Calculated properties

monoclinic TeSe2 [#5] (-1% uniaxial strain along [010]) was studied in PET-OMat-S+D3(BJ) (machine-learned potential) (remark: doubtful: it relaxed to a cell whose proportions differ from the given one's by over 8%; without LO-TO splitting), where its highest optical phonon frequency at Γ equals 181 cm-1.
hexagonal Cu2Ni [#189] was studied in HSE, where its density of states N(E) averaged over approximately E_F ± 0.2 eV equals 0.314 states/eV per atom.
Within GGA-PBEsol, tetragonal CdMgSe2 [#115] is found to have an enthalpy of formation of -0.89 eV atom⁻¹.
Within GGA-PBEsol, rhombohedral Zn4Cd3S7 [#160] (remark: doubtful) is found to have an average high-frequency dielectric constant of 6.290, an average lattice thermal conductivity at 300 K of 7.588 W m-1 K-1, an in-plane (⊥ c) lattice thermal conductivity at 300 K of 8.077 W m-1 K-1, a lattice thermal conductivity parallel to c (300 K) of 6.612 W m-1 K-1, a lattice thermal conductivity (κ_xx + κ_yy + κ_zz)/3 at 300 K with one isotope per element of 7.896 W m-1 K-1 and a n_∞ (orientational average) of 2.508.
Within r²SCAN, tetragonal InTi [#123] is found to have a phonon-limited in-plane resistivity ρ_ab at 300 K of 13.11 μΩ·cm, a 300 K lattice-scattering resistivity along c of 30.03 μΩ·cm, an electron-phonon coupling parameter of 0.246 and an electronic mean free path ℓ at 300 K of 8.031 nm.
Within r2SCAN+D3(BJ)-ATM, orthorhombic ZrKF5 [#71] is found to have a lowest Γ-point phonon frequency excluding acoustic modes (imaginary reported as negative) of 21.12 cm-1, an average high-frequency dielectric constant of 1.878 and a n_∞ (orientational average) of 1.371.
trigonal Bi4Sb2S3 [#164] (+0.75% biaxial strain in the (0001) plane) was studied in r2SCAN+D3(BJ), where its calculated minimum direct band gap equals 0.793 eV.
Within GGA-PBEsol, trigonal Lu2SSeH2 [#164] is found to have a lowest Γ-point phonon frequency excluding acoustic modes (imaginary reported as negative) of 94.25 cm-1, an average high-frequency dielectric constant of 8.948, a n_∞ (orientational average) of 2.991 and an optical anisotropy Δn (n_e − n_o) of -0.084.
Within SevenNet-0 (machine-learned potential), orthorhombic WMo3V4 [#69] (remark: doubtful: it relaxed to a cell whose proportions differ from the given one's by over 8%; without LO-TO splitting) is found to have a highest optical phonon frequency at Γ of 237 cm-1.
Within HSE, orthorhombic GaCuRhMg [#47] (remark: doubtful: it relaxed to a cell whose proportions differ from the given one's by over 8%; without LO-TO splitting) is found to have a highest optical phonon frequency at Γ of 317 cm-1.
Within r²SCAN, tetragonal AlAgGeS4 [#82] is found to have a D_calc of 3.591 g/cm^3, a ⟨d_NN⟩ of 2.282 angstrom, a unit cell dimension a of 5.634 angstrom, a unit-cell edge length c of 9.781 angstrom and an average distance from S to its 3 nearest neighbors of 2.351 angstrom.
Within HSE, Cd2STe [Pmn21] is found to have a unit cell dimension a of 4.396 angstrom, a b-axis lattice constant of 8.837 angstrom, a unit-cell edge length c of 6.178 angstrom, a D_calc of 5.321 g/cm^3, a ⟨d_NN⟩ of 2.619 angstrom and a min. Cd–1NN distance of 2.549 angstrom.